{"compound": "orthorhombic Au2In2SbAs2P", "space_group": "Pmm2, #25", "method": "PET-OMat-S (machine-learned potential)", "remark": "without LO-TO splitting", "maximum zone-center phonon frequency (no LO-TO splitting) [1/cm]": 327}
{"compound": "trigonal Al2Ga6SbAs7", "space_group": "P3m1, #156", "method": "MACE-MPA-0 (machine-learned potential)", "remark": "without LO-TO splitting", "maximum zone-center phonon frequency (no LO-TO splitting) [1/cm]": 330}